crystal & system & functional & remark & segregation energy from the film's middle (negative if favorable) [eV per Al] \\
\hline
slab model of the orthorhombic Pca21 HfO2 (100) surface (free-standing, 6 cation layers) & polar axis c, 1×2 cell, bare, doped with 1 Al for Hf and 1 interstitial H per 51 Å² cell, dopants in the second cation layer & r2SCAN on r2SCAN+rVV10 geometries & the same calculation in r2SCAN+rVV10 missed its lab check; includes a lasting rearrangement of the host; the doped film is only metastable with the dopants in the middle & -0.823 \\